CsAlSbBr7 (Cm) by at 0 K, r2SCAN -> largest clamped electro-optic coefficient 7.00 pm/V, maximum n³r (clamped) 34.7 pm/V, maximum ratio of clamped n³r to the dielectric constant in the field direction 5.67 pm/V
LaF3 (P-3c1) by at 0 K, the Pockels tensor -> largest clamped electro-optic coefficient 0.00 pm/V, maximum ratio of clamped n³r to the dielectric constant in the field direction 0.00 pm/V, constant-strain EO figure of merit n³r in the most favorable direction 0.0 pm/V
VO2F (Pc) by at 0 K, r2SCAN -> largest clamped electro-optic coefficient 74.50 pm/V, constant-strain EO figure of merit n³r in the most favorable direction 944.8 pm/V, maximum ratio of clamped n³r to the dielectric constant in the field direction 38.63 pm/V
Ag3VS4 (P-43m) by at 0 K, r2SCAN -> largest clamped electro-optic coefficient 0.33 pm/V, maximum n³r (clamped) 4.0 pm/V, maximum ratio of clamped n³r to the dielectric constant in the field direction 0.69 pm/V
BaI4 (P-1) by at 0 K, the Pockels tensor -> largest clamped electro-optic coefficient 0.00 pm/V, clamped n³r/ε in the optimal direction (ε parallel to the applied field) 0.00 pm/V, maximum n³r (clamped) 0.00 pm/V
SrSnGeSe3S (Ama2) by at 0 K, r2SCAN+rVV10 -> largest clamped electro-optic coefficient 38.64 pm/V, constant-strain EO figure of merit n³r in the most favorable direction 898.0 pm/V, maximum ratio of clamped n³r to the dielectric constant in the field direction 26.44 pm/V
KBaNbO4 (P4/nmm) by at 0 K, r2SCAN -> largest clamped electro-optic coefficient 77.95 pm/V, constant-strain EO figure of merit n³r in the most favorable direction 687.1 pm/V, maximum ratio of clamped n³r to the dielectric constant in the field direction 8.97 pm/V
Cs3BO3 (Pbam) by at 0 K, the Pockels tensor -> largest clamped electro-optic coefficient 0.00 pm/V, clamped n³r/ε in the optimal direction (ε parallel to the applied field) 0.00 pm/V, maximum n³r (clamped) 0.00 pm/V
AlHSe (P3m1) by at 0 K, LDA -> largest clamped electro-optic coefficient 1.86 pm/V, maximum n³r (clamped) 20.4 pm/V, maximum ratio of clamped n³r to the dielectric constant in the field direction 2.35 pm/V
NaLiZnS2 (P3m1) by at 0 K, r2SCAN -> largest clamped electro-optic coefficient 2.06 pm/V, constant-strain EO figure of merit n³r in the most favorable direction 19.4 pm/V, maximum ratio of clamped n³r to the dielectric constant in the field direction 2.10 pm/V
NaAsP2Se3S3 (R3) by at 0 K, r2SCAN -> largest clamped electro-optic coefficient 13.95 pm/V, maximum n³r (clamped) 254.0 pm/V, clamped n³r/ε in the optimal direction (ε parallel to the applied field) 14.07 pm/V
NaNbO3 (R3c) by at 0 K, r2SCAN+rVV10 -> largest clamped electro-optic coefficient 42.06 pm/V, maximum n³r (clamped) 438.4 pm/V, clamped n³r/ε in the optimal direction (ε parallel to the applied field) 11.75 pm/V
K3VO(CO3)(O2)2 (Cm) by at 0 K, r2SCAN -> largest clamped electro-optic coefficient 5.68 pm/V, clamped n³r/ε in the optimal direction (ε parallel to the applied field) 2.92 pm/V, maximum n³r (clamped) 23.8 pm/V
AgGaGeS4 (I-4) by at 0 K, r2SCAN -> largest clamped electro-optic coefficient 4.59 pm/V, maximum n³r (clamped) 63.3 pm/V, clamped n³r/ε in the optimal direction (ε parallel to the applied field) 7.46 pm/V
As2SeS2 (P21) by at 0 K, r2SCAN+rVV10 -> largest clamped electro-optic coefficient 9.44 pm/V, maximum n³r (clamped) 192.3 pm/V, clamped n³r/ε in the optimal direction (ε parallel to the applied field) 18.06 pm/V
KLiMoO4 (Cc) by at 0 K, r2SCAN -> largest clamped electro-optic coefficient 2.24 pm/V, constant-strain EO figure of merit n³r in the most favorable direction 9.5 pm/V, maximum ratio of clamped n³r to the dielectric constant in the field direction 1.62 pm/V